Computed values

Q: What does PET-MAD-S 1.6 (machine-learned potential) give for Cd5ZnS2Te4 in No. 156?
A: The ΔEf is -0.6 eV/atom.

Task: estimate the rev-vdW-DF2 result for LuGeTe3 in No. 162.
Answer: ΔEf -0.7 eV/atom

Q: What does DFT-HSE06 give for Sr2Rh in Fm-3m (remark: doubtful: it includes the strain energy of another functional's geometry)?
A: The ΔEf is -0.1 eV/atom.

Q: What does SevenNet-l3i5 (machine-learned potential) give for Cd3BAsO3 in No. 194?
A: The ΔEf is -1.1 eV/atom.

Task: estimate the DFT (LDA) result for GaInW2O8 in No. 44 (remark: doubtful: it includes the strain energy of another functional's geometry).
Answer: ΔEf -2.2 eV/atom

Task: estimate the DFT (LDA) result for Mo2ReS3Se2Te in No. 8.
Answer: ΔEf -0.6 eV/atom

Task: estimate the DFT-PBEsol result for CaBaPCl in No. 160.
Answer: ΔEf -1.7 eV/atom

Task: estimate the PET-OMat-S (machine-learned potential) result for Zn3HgSeTeS2 in No. 25.
Answer: ΔEf -0.5 eV/atom

Task: estimate the DFT-PBEsol result for CaSr3BaO5 in No. 8.
Answer: ΔEf -2.8 eV/atom

Task: estimate the SCAN+rVV10 result for PdC2 in Pa-3.
Answer: ΔEf 1.1 eV/atom

Q: What does LAK give for ZnCdMg6 in No. 139?
A: The ΔEf is 0.0 eV/atom.

Task: estimate the SOGGA result for Cd2GeSiBi4 in No. 82.
Answer: ΔEf 0.3 eV/atom

Q: What does DFT-r2SCAN give for AlGa2InP2As2 in No. 8?
A: The ΔEf is -0.5 eV/atom.

Q: What does DFT-PBEsol give for Sn2Ge2SSe3 in No. 160 (remark: doubtful: it relaxed to a cell whose proportions differ from the given one's by over 8%)?
A: The ΔEf is -0.3 eV/atom.

Task: estimate the DFT-r2SCAN result for Ti3VSi2Ge2 in No. 47.
Answer: ΔEf -0.4 eV/atom

Task: estimate the DFT-HSE06 result for In2Bi3AgAu2 in No. 21.
Answer: ΔEf 0.1 eV/atom

Task: estimate the DFT-r2SCAN result for Sn2BeMgAs4 in No. 82.
Answer: ΔEf -0.3 eV/atom

Task: estimate the DFT-r2SCAN result for Lu2O2Se in No. 164.
Answer: ΔEf -3.4 eV/atom

Q: What does DFT-PBEsol give for Ca2AuZn3 in Cm?
A: The ΔEf is -0.4 eV/atom.

Task: estimate the r2SCAN+D3(BJ) result for Al2La2O2Se3S in No. 26.
Answer: ΔEf -2.5 eV/atom

Q: What does DFT-r2SCAN give for GaInB2As4 in No. 38?
A: The ΔEf is 0.0 eV/atom.

Q: What does DFT-r2SCAN give for L10 MgIn?
A: The ΔEf is -0.1 eV/atom.

Task: estimate the DFT-r2SCAN result for Al4InP3As2 in No. 44.
Answer: ΔEf -0.6 eV/atom

Q: What does MS2 give for ZnPtLa2Si2 in No. 187 (remark: doubtful: it includes the strain energy of another functional's geometry)?
A: The ΔEf is -0.8 eV/atom.

Q: What does AM05 give for Cu2CdSiSTe3 in Cm (remark: doubtful: it includes the strain energy of another functional's geometry)?
A: The ΔEf is -0.2 eV/atom.

Task: estimate the r2SCAN+rVV10 result for Sr2CuAl in R3m.
Answer: ΔEf -0.1 eV/atom

Task: estimate the DFT-HSE06 result for CuAgBaAs2 in No. 119.
Answer: ΔEf -0.6 eV/atom

Q: What does DFT-r2SCAN give for LaPt in P63/mmc?
A: The ΔEf is -1.2 eV/atom.
Experimentally, LaPt (Cmcm) has a formation enthalpy of -199 kJ/mol (298 K, high temperature calorimetry).

Task: estimate the DFT-PBEsol result for Sn2Ge7Si in No. 8.
Answer: ΔEf 0.0 eV/atom

Task: estimate the DFT-PBEsol result for GeSi10C in No. 156.
Answer: ΔEf 0.2 eV/atom

Q: What does rMS-RPBEl give for Mo2NbTa in No. 216?
A: The ΔEf is -0.1 eV/atom.

Task: estimate the DFT-PBEsol result for AgCa2 in No. 139.
Answer: ΔEf -0.2 eV/atom